Calculated properties

NaAg2GeF8 (P2/m, No. 10) by r2SCAN+rVV10 shifted to the HSE06 gap => ideal solar conversion efficiency of a 0.5 micron thick PV cell without phonon-assisted absorption 15.8 %
chalcopyrite CuInS2, S_{i} defect by DD-RSH-CAM => transition level ε(+1/0) measured from the VBM 0.59 eV, transition level ε(+1/0) measured down from the CBM 1.05 eV
Mg3Au2Zn2 (Cmmm, No. 65) by r2SCAN => Vzz at the Au nucleus -12.2 ×10²¹ V/m², Au quadrupolar asymmetry parameter ηQ 0.17, absolute value of the nuclear quadrupole coupling constant of gold 161 MHz, highest NQR transition frequency for Au 80.8 MHz
SrMg9Au2 (I41/amd, No. 141) by r2SCAN => absolute value of the nuclear quadrupole coupling constant of gold 119 MHz, highest NQR transition frequency for Au 63.1 MHz
MnN (F-43m) by r2SCAN + spin-orbit coupling => anisotropy constant K -0.46 MJ/m³, magneto-crystalline anisotropy energy E_MCA -0.063 meV per magnetic atom
HfPtAu2 (Pmmn, No. 59) by r2SCAN => Vzz at the Pt nucleus -16.2 ×10²¹ V/m², Pt quadrupolar asymmetry parameter ηQ 0.71
Pb4ZrTi3O12 (I4mm), Al on Ti's site, site 4b at 0 0.5 0.27, in the growth that favours it most by r2SCAN with HSE06 band edges (remark: further charges may be stable) => formation energy ΔEf with the Fermi level at the center of the bandgap 0.20 eV
BaB12H12 (P31c, No. 159), n-type conduction by r2SCAN + spin-orbit coupling => Seebeck coefficient at 300 K and a carrier concentration of 1e+21 cm⁻³ -113 μV K⁻¹
Bi2ZnF8 (C2/m, No. 12), hole transport by HSE06 + spin-orbit coupling => Seebeck coefficient at 600 K and a carrier concentration of 1e+18 cm⁻³ 726 μV K⁻¹, Seebeck coefficient at 600 K and a carrier concentration of 1e+19 cm⁻³ 527 μV K⁻¹, Seebeck coefficient at 600 K and a carrier concentration of 1e+20 cm⁻³ 330 μV K⁻¹, Seebeck coefficient at 600 K and a carrier concentration of 1e+21 cm⁻³ 139 μV K⁻¹
ZnSb2O4 (P42/mbc, No. 135), neutral V_{Zn} defect, Zn-rich limit by r2SCAN => unrelaxed defect formation energy 7.07 eV
Fm-3m Pt(100) on P4/nmm PbClF(001) by r2SCAN+rVV10 with HSE06 band edges (remark: this method failed a lab check: a barrier's change between two metals on one substrate) => Ec − EF at the interface 1.45 eV
Gd2SnRuO7 (Fd-3m, No. 227), random-alloy phase by r2SCAN => mean absolute spin magnetic moment within Gd atomic spheres 6.84 μB, mean absolute spin magnetic moment within Ru atomic spheres 1.21 μB
KZnSb (P-6m2, No. 187) by r2SCAN+rVV10 shifted to the HSE06 gap => absorption coefficient at 589 nm from direct transitions 10 per μm
HgIn4P4S (R3m, No. 160), hole transport by r2SCAN + spin-orbit coupling (remark: The undoped crystal's own electrons and holes change the coefficient by 10 μV/K or more up to 10¹⁸ per cm³ at 900 K, and the second set's often at heavier doping and lower temperature too. Those values hang on the gap, and on giving electrons and holes the same relaxation time. r2SCAN usually makes a gap too narrow. HSE06 gives these bands a gap of 1.16 eV) => maximum power factor per unit relaxation time (PF/τ) for Seebeck magnitudes ≥ 100 μV/K at 600 K 24 ×10¹⁰ W/(m K² s)
MgMnIr2 (P4/mmm, No. 123) by r2SCAN => Vzz at the Mg nucleus 0.03 ×10²¹ V/m², Vzz at the Ir nucleus -5.75 ×10²¹ V/m²
Na2W4O13 (C2/m, No. 12) by r2SCAN + spin-orbit coupling => thermoelectric power of the undoped crystal along its least conducting principal axis at 900 K -238 μV K⁻¹
LaYCo2Si2 (P4mm, No. 99) by r2SCAN (remark: With all its spins parallel, the crystal lies 1.5 meV per spin above this order in r2SCAN, which is far less than in the model. So its spins don't follow the model, and none of these values can be relied on) => Néel temperature 55 K, molecular-field ordering temperature 86 K, Weiss constant θ -77 K, magnon energy bandwidth 392 meV, maximum spin wave speed c_max 100 km s⁻¹, velocity of the slowest spin waves 34 km s⁻¹
Zr3Pd4Bi4 (I-42m, No. 121) by GW (G₀W₀@r2SCAN) => computed smallest direct gap 1.10 eV, quasiparticle renormalization factor Z at the VBM 0.76, QP renormalization factor Z_CBM 0.76, computed band gap with SOC 0.49 eV, computed smallest direct gap including spin–orbit coupling (SOC) 0.99 eV
Sc6AuC4 (Cmcm, No. 63) by r2SCAN => Vzz at the Au nucleus 26.5 ×10²¹ V/m², Au quadrupolar asymmetry parameter ηQ 0.76, absolute value of the nuclear quadrupole coupling constant of gold 350 MHz, highest NQR transition frequency for Au 191 MHz
Ba2Rh (P63mc) by r2SCAN+rVV10 => total magnetic moment per atom 0.0 μB/atom
Ni5Pd2Pt5 (C2/m, No. 12) by r2SCAN + spin-orbit coupling => orbital moment per Pd atom for M ∥ [0.70 0 1] 0.011 μB, orbital moment per Pd atom for M ∥ [−0.85 0 1] 0.013 μB
Fd-3m C(110) on Cc Cu2GeS3(010) by r2SCAN+rVV10 => interfacial work of separation 1.48 J m⁻², interfacial dipole energy 0.27 eV
Ag6IrF12 (R-3) by r2SCAN => Ag quadrupolar asymmetry parameter ηQ 0.32, Vzz at the Ir nucleus 13.4 ×10²¹ V/m², Ir quadrupolar asymmetry parameter ηQ 0.00, absolute value of the nuclear quadrupole coupling constant of iridium 265 MHz, highest NQR transition frequency for Ir 133 MHz
SrLa2Pt (R3m, No. 160) by r2SCAN => spin polarization at the Fermi level -9 %